First-principles data

Tl2SrThCl8 [Pmmm, No. 47]
functional: r2SCAN+rVV10
mean Bader charge on thallium atoms: 0.77 e
mean Bader charge on strontium atoms: 1.66 e
mean Bader charge on thorium atoms: 2.65 e
mean Bader charge on chlorine atoms: -0.73 e

VFeCo2 [P4/mmm]
functional: r2SCAN
Bader volume averaged over V sites: 9.4 Å³
Bader volume averaged over Fe sites: 11.4 Å³
Bader volume averaged over Co sites: 12.1 Å³

Sr3Au2Bi2 [C2/m, No. 12]
functional: r2SCAN+rVV10
real part of the dielectric function at 633 nm: 7.8
absorptive part ε2 of the complex permittivity for 633 nm light: 8.3

CoTiWO6 [P-31c, No. 163]
functional: r2SCAN+U
energy above hull (E_hull): 79 meV/atom
mass per unit volume: 6.52 g/cm3

Y2RuIrGa [Imm2, No. 44]
functional: r2SCAN
interband contribution to ε2 at 0.5 eV: 54
interband contribution to ε2 at 0.75 eV: 49
interband contribution to ε2 at 1 eV: 35
interband contribution to ε2 at 1.25 eV: 27
interband contribution to ε2 at 1.5 eV: 20
interband contribution to ε2 at 2 eV: 15

Sr3Co(CN)3 [P6_3/m, No. 176]
functional: r2SCAN
B/G ratio: 2.38
longitudinal speed of sound: 5.24 km/s
transverse wave speed cT: 2.72 km/s
average speed of sound: 3.04 km/s
Debye temp.: 348 K
minimum lattice thermal conductivity: 0.88 W/mK

C12H14CoLiN10O2 [C2/c, No. 15]
functional: r2SCAN+rVV10
electron effective mass along b: 40 m0
me*[001]: 47 m0

DyNi2P2 [I4/mmm, No. 139]
functional: r2SCAN
volume per atom: 14 Å³/atom

PdCu5 [C2/m, No. 12]
functional: r2SCAN
Bader volume averaged over Pd sites: 15.6 Å³
Bader volume averaged over Cu sites: 11.4 Å³

MnIr3Al4 [Pmmm]
functional: r2SCAN
volume per atom: 13 Å³/atom

La3SnO3 [C2/m]
functional: r2SCAN
11 component of the elastic stiffness tensor in Voigt notation: 127 GPa
12 component of the elastic stiffness tensor in Voigt notation: 68.6 GPa
13 component of the elastic stiffness tensor in Voigt notation: 53.3 GPa
22 component of the elastic stiffness tensor in Voigt notation: 138 GPa
23 component of the elastic stiffness tensor in Voigt notation: 66.9 GPa
33 component of the elastic stiffness tensor in Voigt notation: 105 GPa

Sr4Pt3Bi8 [P-4m2, No. 115]
functional: r2SCAN+rVV10
mean Bader charge on strontium atoms: 1.37 e
mean Bader charge on platinum atoms: -1.01 e
mean Bader charge on bismuth atoms: -0.31 e

Ba2GaTaO6 [R-3m, No. 166]
functional: r2SCAN
formation energy: -3.0 eV atom⁻¹

Ca2Zn5Ge3 [Ibam, No. 72]
functional: r2SCAN
formation energy: -0.4 eV atom⁻¹

C3H12N12O2 [P-1, No. 2]
functional: r2SCAN+rVV10
electron DOS mass mde: 5.8 m0
Nc at 300 K: 3.5e+20 cm⁻³
energy separation to the next conduction band: 0.05 eV
density of states effective mass of holes: 19 m0
effective valence band density of states (300 K): 2.1e+21 cm⁻³
energy spacing of the two uppermost valence bands: 0.04 eV

EuAgBi [P6_3/mmc, No. 194]
functional: r2SCAN+rVV10
free-carrier plasma energy without interband screening: 1.62 eV
minimum unscreened ħω_p over polarizations: 1.15 eV
first (lowest) plasmon energy: 11.58 eV
solar absorptance at zero transmittance: 55 %
visible light transmittance of a 10 nm film: 17 %
bandwidth of hyperbolic dispersion: 0.00 eV